First-principles data

Q: What does HSE06 give for Rb$_{2}$Cs$_{2}$OBr$_{2}$ (space group I4/mmm)?
A: The alloy formation enthalpy from the I4/mmm parent compounds Rb$_{4}$OBr$_{2}$ and Cs$_{4}$OBr$_{2}$ is -27.41 meV per atom.

Q: What does PBEsol give for W$_{2}$VTa$_{3}$ (space group P4/mmm)?
A: The frequency of the lowest Γ-point optical mode (negative values denote imaginary frequencies) is 66.53 1/cm.

Q: What does PBEsol give for NiIrSi(110) (space group F$\bar{4}$3m) (thickness t = 15.4 Å)?
A: The specific surface energy is 2.32 J/m².

Q: What does PBEsol give for AgMgSr$_{6}$(100) (space group I4/mmm) (thickness t = 11.4 Å)?
A: The calculated band gap is 0.00 eV.

Q: What does N12-SX give for Rh$_{5}$Y$_{4}$Ca (space group P4/mmm)?
A: The near-Fermi-level density of states (DOS, window half-width ≈ 0.2 eV) is 0.228 states/eV per atom.

Q: What does PBEsol+D3(BJ) give for Al$_{2}$GaAsSb$_{2}$(100) (space group I$\bar{4}$m2) (thickness t = 10.6 Å) (remark: doubtful: it includes the strain energy of another functional's geometry)?
A: The specific surface energy is 0.89 J/m².

Task: estimate the HSE06 result for ScAg4 (space group I4/m).
Answer: calculated band gap 0.00 eV

Task: estimate the rMS-RPBEl result for GaRu$_{3}$Sc$_{4}$ (space group R$\bar{3}$m) (remark: doubtful: it includes the strain energy of another functional's geometry).
Answer: ΔE$_{f}$ -0.57 eV/atom

Task: estimate the PBEsol result for ordered Y$_{2}$NiSi$_{1.5}$Ge$_{0.5}$ (space group Cm).
Answer: ΔE$_{f}$ -0.89 eV/atom

Q: What does r²SCAN give for AuRh$_{2}$La$_{2}$(110) (space group Cmmm) (thickness t = 7.6 Å)?
A: The specific surface energy is 1.17 J/m².

Q: What does optB88-vdW give for HfCuP$_{2}$ (space group P4/nmm)?
A: The near-Fermi-level density of states (DOS, window half-width ≈ 0.2 eV) is 0.307 states/eV per atom.

Task: estimate the SevenNet-0 (machine-learned potential) result for a neutral Ba-on-Sr antisite defect in AlPdSrBa (space group R3m) (relative to the pure elements, supercell of 28 atoms).
Answer: E$_{f}$ -0.10 eV